Simulation summary

compound, method, remark, result
single Zn adatom at a type-A step edge (square microfacet) of Cu(111), r2SCAN+rVV10, -, minimum Cu distance at the step's foot 2.44 angstrom; Bader charge at the foot of the step 0.20 e; absolute value of the Hirshfeld magnetic moment at the step's foot 0.00 Bohr magnetons
adsorbed W monomer on a pseudomorphic Cu double layer on Ru(0001), r2SCAN+rVV10, "the adatom is metastable, as it's lower once it enters or rearranges the surface; it's partly embedded in the top layer; functionals disagree on its spin; the added element's arrangement is assumed", "closest Cu separation at the energetically most favourable adsorption site 2.37 angstrom; height h at the preferred adsorption site, above the top atom of the clean surface 0.95 angstrom; Bader partial charge at the energetically preferred site 0.38 e; adatom local spin magnetic moment, magnitude, by Hirshfeld analysis at the energetically most favorable site 2.30 Bohr magnetons"